DFT results

orthorhombic Au2 Cu1 Pd3 [Cmmm] / r2SCAN meta-GGA / intensity reflection coefficient at 450 nm: 51 % / intensity reflection coefficient at 550 nm: 59 % / intensity reflection coefficient at 633 nm: 64 % / intensity reflection coefficient at 650 nm: 64 %
rhombohedral Mg1 P1 Tl1 [R-3m] / r2SCAN+rVV10 / intensity reflection coefficient at 450 nm: 51 % / intensity reflection coefficient at 550 nm: 41 % / intensity reflection coefficient at 633 nm: 39 % / intensity reflection coefficient at 650 nm: 39 %
rhombohedral Ce1 Lu3 Ru3 [R3m] / r2SCAN meta-GGA / intensity reflection coefficient at 450 nm: 51 % / intensity reflection coefficient at 550 nm: 54 % / intensity reflection coefficient at 633 nm: 54 % / intensity reflection coefficient at 650 nm: 54 %
hexagonal Ga1 Mg2 Ni3 [P63/mmc] / r2SCAN meta-GGA / intensity reflection coefficient at 450 nm: 45 % / intensity reflection coefficient at 550 nm: 58 % / intensity reflection coefficient at 633 nm: 64 % / intensity reflection coefficient at 650 nm: 65 %
orthorhombic Bi4 Ti1 [Ibam] / r2SCAN+rVV10 / intensity reflection coefficient at 450 nm: 58 % / intensity reflection coefficient at 550 nm: 62 % / intensity reflection coefficient at 633 nm: 61 % / intensity reflection coefficient at 650 nm: 61 %
monoclinic Au1 Bi2 Sb2 Sr4 [C2/m] / r2SCAN+rVV10 / intensity reflection coefficient at 450 nm: 48 % / intensity reflection coefficient at 550 nm: 46 % / intensity reflection coefficient at 633 nm: 44 % / intensity reflection coefficient at 650 nm: 43 %
tetragonal Al1 Cu4 Y2 Zn3 [P-4m2] / r2SCAN meta-GGA / intensity reflection coefficient at 450 nm: 40 % / intensity reflection coefficient at 550 nm: 69 % / intensity reflection coefficient at 633 nm: 77 % / intensity reflection coefficient at 650 nm: 78 %
tetragonal La4 Sb5 Sc1 [I4/mmm] / r2SCAN+rVV10 / intensity reflection coefficient at 450 nm: 38 % / intensity reflection coefficient at 550 nm: 39 % / intensity reflection coefficient at 633 nm: 39 % / intensity reflection coefficient at 650 nm: 39 %
orthorhombic Cu5 Ir1 Zn6 [Cmmm] / r2SCAN meta-GGA / intensity reflection coefficient at 450 nm: 51 % / intensity reflection coefficient at 550 nm: 62 % / intensity reflection coefficient at 633 nm: 72 % / intensity reflection coefficient at 650 nm: 73 %
monoclinic Ag4 Pd3 Sc2 [C2/m] / r2SCAN meta-GGA / intensity reflection coefficient at 450 nm: 47 % / intensity reflection coefficient at 550 nm: 45 % / intensity reflection coefficient at 633 nm: 46 % / intensity reflection coefficient at 650 nm: 45 %
hexagonal Ga1 Ni1 [P6/mmm] / r2SCAN meta-GGA / intensity reflection coefficient at 450 nm: 52 % / intensity reflection coefficient at 550 nm: 60 % / intensity reflection coefficient at 633 nm: 65 % / intensity reflection coefficient at 650 nm: 65 %
orthorhombic Bi1 In1 La1 Sn1 [Pmmm] / r2SCAN+rVV10 / intensity reflection coefficient at 450 nm: 60 % / intensity reflection coefficient at 550 nm: 66 % / intensity reflection coefficient at 633 nm: 69 % / intensity reflection coefficient at 650 nm: 70 %